Simulation summary

Compound	Case	Method	Remark	a_iso(¹¹B) [MHz]	¹¹B anisotropic hyperfine constant b (A∥ = a + 2b) [MHz]	Boron-11 quadrupole coupling constant (QCC) [MHz]	Spin-up minus spin-down electron count in the atom's Voronoi cell [electrons]
h-BN	(C(N) + V(B)) complex, at the measured lattice, charge -1, spin 1/2, about C1 symmetry, nucleus: B with 2 N at 1.44 to 1.55 Å and 1 C at 1.69 Å, 1.69 Å from the atom with the most spin	PBEsol on HSE06 geometries	a lower, rearranged state exists	-16.9	2.36	3.10	0.051